At the ωB97M-V//r²SCAN+rVV10 level, the etch step (*O)3Si(OH) + HI(g) → (*O)3SiI + H2O(g) (HI replacing OH) on hydroxylated α-cristobalite SiO2(101) surface with a single-silanol density of 4.9 OH/nm² (1.63 nm² surface cell) (remark: r2SCAN+rVV10 missed its lab check on barriers) shows an activation energy from the adsorbed state of 0.93 eV, an E_TS − E_separated reactants of 0.73 eV and a reverse activation barrier relative to the adsorbed products of 0.81 eV.